{"formula": "HgZn(AsO4)(OH)", "sg": "Pnma", "xc": "r2SCAN meta-GGA", "⟨q_Bader⟩(Hg) [e]": 1.15, "⟨q_Bader⟩(Zn) [e]": 1.43, "⟨q_Bader⟩(H) [e]": 0.62, "⟨q_Bader⟩(As) [e]": 2.80, "⟨q_Bader⟩(O) [e]": -1.20}
{"formula": "Cd2 Cl6 Pb1", "sg": "P3̄1m", "xc": "r2SCAN+rVV10", "band gap pressure coefficient [meV/GPa]": 14.0, "calculated band-gap deformation potential dE_g/d ln V [eV]": -0.55, "calculated dE_g^dir/d ln V [eV]": -0.65, "bulk modulus [GPa]": 39.4}
{"formula": "F2 Hg1 O6 S2", "sg": "P3̄", "xc": "r2SCAN+rVV10 shifted to the HSE06 gap", "ordinary refractive index at 589 nm": 1.64, "refractive index for 589 nm light polarised parallel to the c-axis": 1.57}
{"formula": "Cu1 K1 S4 Y2", "sg": "Cmcm", "xc": "r2SCAN meta-GGA", "density of states effective mass for electrons [m_e]": 0.97, "N_C (300 K) [cm^-3]": 2.4e+19, "ΔE to next CB [eV]": 0.00, "hole effective mass m_p* [m_e]": 0.97, "effective hole mass for density of states calculations [m_e]": 1.3, "effective DOS N_v (T = 300 K) [cm^-3]": 3.9e+19}
{"formula": "TiNb3Ga2C2", "sg": "P3m1", "xc": "r2SCAN meta-GGA", "reflection dip wavelength λ_dip [nm]": 580, "reflectance at the dip [%]": 47}
{"formula": "F6 H8 N2 Sn1", "sg": "P3̄m1", "xc": "r2SCAN+rVV10", "minimum N–H interatomic distance [Å]": 1.02, "minimum Sn–F interatomic distance [Å]": 1.97}
{"formula": "Rh4 W1 Zn3", "sg": "P4/mmm", "xc": "r2SCAN meta-GGA", "W 5d contribution to N(E_F) in states per eV per W atom": 0.63, "Rh 4d contribution to N(E_F) in states per eV per Rh atom": 0.30, "Zn 3d contribution to N(E_F) in states per eV per Zn atom": 0.007}
{"formula": "S5 Sn2 U1", "sg": "C2/c", "xc": "r2SCAN+rVV10", "6d orbital population per U atom (occupied states)": 2.8, "5f orbital population per U atom (occupied states)": 2.7, "occupied U 5f band centre relative to the VBM [eV]": -1.60, "5s orbital population per Sn atom (occupied states)": 1.8, "occupied Sn 5s band centre relative to the VBM [eV]": -5.27, "5p orbital population per Sn atom (occupied states)": 1.6}